DFT results

Mn3/H-Si(111), with one H on every top Si atom, most stable structure found, including reactions with the surface | PBEsol (remark: the same calculation in r2SCAN+rVV10 missed its lab check; an atom lies within the surface; includes the cost of raising sunken adatoms to the surface; it reacts with the surface, and a lower structure may well be missing; its magnetic state differs between methods) | energy gain per atom on clustering of isolated adatoms (positive if clustering is favorable): -0.18 eV
6-atom Ni nanocluster on the (101) face of α-cristobalite SiO₂ carrying 2.4 Me3SiO groups/nm² and 2.4 OH groups/nm², most stable configuration found, no reaction with the surface | r²SCAN+rVV10 (remark: this method missed its lab check; may include a change of the surface itself; an atom lies within the surface; includes the cost of raising sunken adatoms to the surface; rests on an intact structure that is metastable against reacting with the surface) | energy gain per atom on clustering of isolated adatoms (positive if clustering is favorable): 1.17 eV | energy to remove one atom from the cluster as an isolated adatom: 1.54 eV
3-atom Fe cluster on bare β-Si₃N₄(0001), most stable configuration found, no reaction with the surface | r²SCAN+rVV10 (remark: this method missed its lab check; the surface is metastable, as it has a lower form) | energy gain per atom on clustering of isolated adatoms (positive if clustering is favorable): -0.14 eV | energy to remove one atom from the cluster as an isolated adatom: 0.14 eV | formation energy per metal atom (reference: bulk metal): 0.20 eV | average energy per atom needed to remove all atoms of the cluster from the surface to vacuum as free atoms: 4.69 eV
2-atom Ti nanocluster on the hydroxylated α-Al₂O₃(0001) surface carrying 15.3 bridging OH per nm², most stable structure found, including reactions with the surface | r²SCAN+rVV10 (remark: this method missed its lab check; includes the adatoms' reaction with the surface's H; it reacts with the surface, and a lower structure may well be missing) | energy gain per atom on clustering of isolated adatoms (positive if clustering is favorable): -1.44 eV